Simulation summary

- Ge2 Pd1 Pt3 (space group Pmc21, no. 26): MACE-MPA-0 (machine-learned potential) (remark: doubtful: it relaxed to a cell whose proportions differ from the given one's by over 8%; without LO-TO splitting) ω_max(Γ) 246 1/cm
- K2NaNbSe4 (space group I-42m): PET-MAD-S 1.6 (machine-learned potential) (remark: without LO-TO splitting) ω_max(Γ) 308 1/cm
- Mo3 S5 Te1 (space group Cm, no. 8): MACE-MPA-0+D3(BJ) (machine-learned potential) (remark: without LO-TO splitting) ω_max(Γ) 455 1/cm
- Cu1 Pt5 W4 (space group P4/mmm, no. 123): MACE-MPA-0 (machine-learned potential) (remark: without LO-TO splitting) ω_max(Γ) 193 1/cm